First-principles data

When In2Ga2STe3 (P3m1) (+1.5% biaxial strain in the (0001) plane) is calculated with HISS, the computed Eg (direct) is 1.008 eV.
We ran HSE06+D3(BJ) on ordered Al0.75In0.25OCl (Fmm2, No. 42) and found that its E_f is -2.27 eV atom⁻¹.
When Mg6Te5S (Pm, No. 6) is calculated with EV93, the CBM effective mass is 0.28 m0.
When SrPt3Ga4 (P4/mmm, No. 123) is calculated with LDA, the V/N is 18.4 Å3/atom.
When HfZrO4 (C2/m) is calculated with HSE06, the computed Eg (direct) is 6.019 eV.
We ran LDA on Ca2MgAsClI2 (Pm, No. 6) (remark: doubtful) and found that its harmonic mean of the directional hole effective masses is 0.965 m0.
When silver tetraiodocadmate (I-42m, No. 121) (-1.2% isotropic strain within the (100) plane) is calculated with PET-OMat-S (machine-learned potential) (remark: without LO-TO splitting), the top zone-centre optical mode is 135 cm⁻¹.
When bismuth tungsten oxide (Aea2, No. 41) (under 8 GPa) is calculated with TASK, the computed energy band gap is 2.36 eV.
When YScSe2 (R-3m, No. 166) is calculated with AM05, the N(E) within ~0.2 eV of EF is 0.547 states/eV per atom and the ⟨vF⟩ is 6.342 10⁵ m/s.
In the lab, unstrained H4NBr (solid, Pm-3m) shows a refractive index of 1.711 (single crystal, at 589.3 nm, 300 K). When gamma-H4NBr (P4/nmm, No. 129) (ε_[100] = -0.75%, uniaxial) is calculated with HSE06+BSE, the binding energy Eb of the lowest-energy direct exciton is 0.571 eV, the energy of the first bright exciton is 5.131 eV and the index of refraction n at a wavelength of 589 nm accounting for electron-hole attraction is 1.864.
When ordered Sc0.25Al0.75N (Amm2, No. 38) (under 10 GPa) is calculated with GLLB-SC, the computed energy band gap is 5.37 eV.
We ran PBEsol on NaFeS3 (R-3) (-1% biaxial strain in the (0001) plane) and found that its lowest q = 0 optical phonon frequency ν_opt (minus sign if imaginary) is 47.62 cm⁻¹.
When vanadium monohydride (Cccm, No. 66) is calculated with PET-OMAD-S (machine-learned potential), the lowest q = 0 optical phonon frequency ν_opt (minus sign if imaginary) is -161.1 cm⁻¹.
When CuAl2-type In2Cu (I4/mcm) is calculated with r2SCAN, the N(E) within ~0.2 eV of EF is 0.371 states/eV per atom.
When HfTiWN3 (I4mm) is calculated with PBEsol (remark: without LO-TO splitting), the top zone-centre optical mode is 651 cm⁻¹.
We ran PET-OMat-S+D3(BJ) (machine-learned potential) on Al3PAs2 (Pmm2, No. 25) and found that its lowest q = 0 optical phonon frequency ν_opt (minus sign if imaginary) is 67.50 cm⁻¹, its mean phonon thermal conductivity κph at a temperature of 300 K is 38.65 W m⁻¹ K⁻¹ and its orientation-averaged phonon thermal conductivity at room temperature for isotopically pure material is 38.65 W m⁻¹ K⁻¹.